First-principles data

| compound | space group | system | theory | remark | surface energy per unit area [J m-2] | experiment |
|---|---|---|---|---|---|---|
| (001) HfVO₄ surface | #4 | 9.9 Å film | r²SCAN | doubtful: it includes the strain energy of another functional's geometry | 2.7 | - |
| (101̄0) hexagonal zinc telluride surface | #186 | 15.1 Å film | PBE | - | 0.2 | ZnTe (F-43m): surface energy 0.56 J/m² ((110) face, fracture energy, fracture experiments) |
| (100) RuCoGeSi surface | #4 | 4.6 Å film | r²SCAN | doubtful: it includes the strain energy of another functional's geometry | 1.7 | - |
| (110) B2 AgSc surface | #221 | 14.4 Å film | PET-MAD-S 1.6 (machine-learned potential) | - | 1.3 | - |
| (010) Hf₂CN surface | #59 | 9.1 Å film | MACE-MPA-0 (machine-learned potential) | - | 1.8 | - |
| rutile VO2 | P42/mnm | (100) surface, 6.9 Å film | PBE | doubtful: it includes the strain energy of another functional's geometry | 0.7 | - |
| (100) HfNiSi₂ surface | #31 | 7.7 Å film | r²SCAN | doubtful: it includes the strain energy of another functional's geometry | 1.4 | - |
| (001) monoclinic tricobalt tetraselenide surface | - | 15.8 Å film | LDA | doubtful | 1.5 | - |
| L10 IrV | P4/mmm | (110) surface, 11.5 Å film | MACE-MPA-0 (machine-learned potential) | - | 2.9 | - |
| (112̄0) NbVN₂ surface | #187 | 8.6 Å film | PBEsol | - | 2.8 | - |
| (010) NbMo₂ surface | #69 | 9.0 Å film | SevenNet-0 (machine-learned potential) | - | 2.3 | - |
| (010) ordered Hf₀.₅Ti₀.₅Si surface | #26 | 15.4 Å film | SevenNet-l3i5 (machine-learned potential) | - | 2.1 | - |
| (001) rock salt tantalum carbide surface | #225 | 11.2 Å film | PBE | - | 1.6 | TaC (phase not stated): mean surface energy 1.29 J/m² (1373 K) |
| GeP₃ (germanium triphosphide) | #166 | (101̄1) slab, 15.4 Å film | PBEsol | - | 0.6 | - |
| Si2CGe | P63mc | (10-10) surface, 11.8 Å film | PBEsol | - | 0.4 | - |
| (112̄0) MgZnPI surface | #156 | 4.3 Å film | PBE | doubtful: it includes the strain energy of another functional's geometry | 0.3 | - |
| (010) Na₂CdSnSe₄ surface | #12 | 9.9 Å film | PBEsol | - | 0.4 | - |
| HfGeO₄ (hafnium germanate) | #65 | (100) slab, 6.6 Å film | optB88-vdW | doubtful: it includes the strain energy of another functional's geometry | 0.9 | - |
| (112̄0) KSn₂AsBr₂ surface | #187 | 4.2 Å film | PET-OMAD-S (machine-learned potential) | - | 0.2 | - |
| ZrSiSe (zirconium silicon selenide) | #129 | (100) slab, 5.4 Å film | PBE | doubtful: it includes the strain energy of another functional's geometry | 1.6 | - |
| (100) Sc₂Ni₂Sn surface | #127 | 3.5 Å film | LDA | - | 1.9 | - |
| (112̄0) ordered NiSe₀.₅S₀.₅ surface | #187 | 3.6 Å film | PBE | - | 0.1 | - |
| (100) Ga₂AlAs₃ surface | #44 | 4.0 Å film | r2SCAN+D3(BJ)-ATM | - | 0.7 | - |
| Rh (rhodium) | - | (311) slab, 11.4 Å film | MEAM (force field) | - | 2.9 | - |
| ZrTiSi2 | Pmn21 | (100) surface, 7.4 Å film | PET-MAD-S 1.6 (machine-learned potential) | - | 2.0 | - |
| (112̄0) hcp lutetium surface | - | 8.6 Å film | PBEsol | - | 1.3 | - |
| (112̄0) CuPt-ordered Ga₀.₅In₀.₅As surface | - | 8.3 Å film | optB88-vdW | doubtful: it includes the strain energy of another functional's geometry | 0.6 | - |
| (010) monoclinic calcium carbide-II surface | - | 6.1 Å film | r²SCAN | - | 1.0 | - |
| PtCu2 | P-3m1 | (11-20) surface, 5.4 Å film | SevenNet-l3i5 (machine-learned potential) | - | 1.9 | - |
| (112̄0) AuAg surface | #187 | 7.3 Å film | PBE | - | 0.9 | - |
| (100) ordered Zr₀.₅Ti₀.₅O₂ surface | #31 | 3.9 Å film | MACE-MPA-0+D3(BJ) (machine-learned potential) | - | 0.6 | - |
| (100) MgSc₂Ga₂ surface | #127 | 14.5 Å film | revPBE | doubtful: it includes the strain energy of another functional's geometry | 1.3 | - |